Computed values

gaseous FeO(OH)2⁺, quartet, cation of: dihydroxooxoiron
functional: r2SCAN-D4//ωB97X-D3(BJ)
remark: a ground state's spin is unsure
electronic energy difference (sextet minus quartet): 0.48 eV